DFT results

compound & space group & system & method & E(ε) − E(0) [meV atom⁻¹] & shearing stress [GPa] \\
\hline
monoclinic GaAlO3 & C2/m & +3.6% shear strain between [010] and [001] & PET-OMAD-S (machine-learned potential) & 2.302 & 2.086 \\